First-principles data

r²SCAN run on MgZrAuIn [Pmmm, no. 47] finished: enthalpy of formation = -0.4 eV atom⁻¹